Computed values

Calculations on a chlorine-for-selenium substitution (next to 3 Nb) in hexagonal NbMoSe4 (P-6m2, no. 187) (Cl doping level: 6.25%) with GFN1-xTB (tight binding) (remark: doubtful: it relaxed to a cell whose proportions differ from the given one's by over 8%) yield a near-Fermi-level density of states (DOS, window half-width ≈ 0.4 eV) of 0.444 states/eV per atom.
Calculations on monoclinic GaBiO3 (C2/m, no. 12) with HSE06@PBE yield a calculated lowest direct bandgap of 2.802 eV.
With PBE+D3(BJ), we obtain for a 2D sheet of rhombohedral NiBr2 (nickel dibromide) (R-3m, no. 166) (1 ML) a maximum atom-resolved spin moment of 1.371 μB.
With DFT (LDA), we obtain for cubic Si7Ge (P-43m, no. 215) a G_Hill of 64.29 GPa, an aggregate Young's modulus Y (VRH) of 157.1 GPa, a ΔE_mix vs. Fd-3m Si and Fd-3m Ge of 4.893 meV/atom, a Poisson's ratio (Voigt–Reuss–Hill average) of 0.222, an empirically estimated Vickers hardness of 9.708 GPa and an isotropic aggregate V_P of 7.983 km s⁻¹.
With PET-OMAD-S (machine-learned potential), we obtain for an antimony-for-selenium substitution (next to 3 W) in hexagonal WTaSe4 (P-6m2, no. 187) (on 1 of 16 sublattice sites) (remark: doubtful: it includes the strain energy of another functional's geometry) a ΔE_sub of 1.60 eV.
Calculations on a 2D sheet of monoclinic Mo3SSe5 (Cm, no. 8) (2 ML) with HSE06@PBE (remark: doubtful) yield an E_vac − E_CBM of 3.37 eV.
With r2SCAN+rVV10, we obtain for neutral oxygen in an interstitial position in tetragonal Fe2Li2CS (P4mm, no. 99) (24-atom supercell, elemental reference states) (remark: doubtful: it includes the strain energy of another functional's geometry) a defect formation enthalpy ΔH_f of -0.36 eV.
With PBE0@PBE, we obtain for the (001) surface of ZrGeO4 (I41/a) (8.0 Å film) an E_vac − E_CBM of 2.93 eV.
Calculations on a neutral Ti vacancy (site 1 of 2) in Ti3CN2 (Immm) (30-atom cell) with DFT-PBEsol yield a near-Fermi-level density of states (DOS, window half-width ≈ 0.4 eV) of 0.271 states/eV per atom.
With PET-OMat-S (machine-learned potential), we obtain for HfZr3N4 (Imm2) a volume per atom of 12.0 Å3/atom.
With PBE+D3(BJ), we obtain for monoclinic Mo2SSe3 (Cm, no. 8) (remark: doubtful) a CBM effective mass of 0.58 m_0.
With DFT-PBEsol, we obtain for monoclinic GaAlSc2SiO8 (Cm, no. 8) a calculated band-gap energy of 3.59 eV.